Calculated properties

Q: What does r²SCAN+rVV10 give for Re substituting for Ta in TaVO5 (Pnma) (1 in 4)?
A: The total magnetization of the cell is 2 μ_B.

Q: What does DFT (PBEsol) give for Mn substituting for Cu in CuSbSe (P213) (25% Mn)?
A: The cell parameter a is 6.185 Å, the avg. dopant–NN distance (6 neighbors) is 2.495 Å and the volumetric strain based on volume per atom is -1.511 %.

Task: estimate the HISS result for the (110) surface of Rh3Pd (P4/mmm) (7.6 Å film).
Answer: vacuum work function 5.29 eV

Q: What does DFT (LDA) give for Y3Si (Pnma)?
A: The density of electronic states g(E) within roughly 0.4 eV on either side of the Fermi level is 1.272 states/eV per atom.

Task: estimate the hybrid DFT (HSE06) result for a neutral vacant Mg site (Va_Mg) in MgAu5Al (P4/mmm) (supercell size: 28 atoms).
Answer: density of electronic states g(E) within roughly 0.4 eV on either side of the Fermi level 0.275 states/eV per atom

Q: What does r²SCAN+SOC give for Si incorporated on the Ge sublattice (Si_Ge) in Sr2Au4Al3Ge (P-4m2) (1 out of 4) (remark: doubtful: it includes the strain energy of another functional's geometry)?
A: The substitutional energy is 0.00 eV.

Q: What does DFT (PBEsol) give for the (100) surface of UCuAs2 (P4/nmm) (7.8 Å film)?
A: The vacuum work function is 4.21 eV.

Task: estimate the TM result for the (0001) face of ordered Sn0.5Ge0.5 (P63/mmc) (d_slab = 7.1 Å, hydrogen termination).
Answer: electron affinity 4.38 eV

Q: What does hybrid DFT (HSE06) give for ordered Ga0.75Al0.25P (C2221)?
A: The calculated largest gap near EF is 2.284 eV and the calculated energy gap between occupied and unoccupied states is 2.284 eV.

Q: What does DFT (r2SCAN) give for a neutral vacant O site (Va_O) (site 3 of 4) in Co2P2O7 (P21/c) (supercell size: 44 atoms) (remark: not the ground state)?
A: The total magnetization of the cell is 24 μ_B and the maximum site-projected spin moment is 2.672 μ_B.

Q: What does SOGGA give for the (110) face of Sc5NiAg4 (P4/mmm) (9.3 Å thin film)?
A: The vacuum work function is 3.48 eV.

Task: estimate the r²SCAN+rVV10 result for the (010) face of Ga3BNAs3 (Cm) (3.7 Å thin film).
Answer: electron affinity 3.49 eV